We ran r2SCAN+rVV10 on the reaction Ge-Se + HCl → Ge-Cl + H-Se of one molecule with one Ge-Se bond in amorphous GeSe2 (at one 2.38 Å bond picked as typical, with the attacked Ge bonded to 4 Se, and the leaving Se to 2 Ge at an angle of 80° to the bond, in the product) (remark: a learned potential made the glass) and found that its Bader charge on Ge at the site of attack is 1.20 e, its q_Bader(leaving Se) is -0.15 e, its partial charge (Bader) on the molecule's Cl is -0.54 e and its partial charge (Bader) on the transferred H is -0.03 e.